crystal  symmetry  case  method  mean atomic volume [A^3/atom]
Y<sub>2</sub>Ag<sub>2</sub>Se<sub>3</sub>S  Cm  pressure: 6 GPa  MACE-MPA-0 (machine-learned potential)  23.1